Simulation summary

We ran r²SCAN on the neutral Ag self-interstitial (Ag(i)) in Ag14GaSn (Amm2, #38) (32-atom simulation cell) and found that its mean density of states in a window of roughly ±0.4 eV centred on EF is 0.241 states/eV per atom.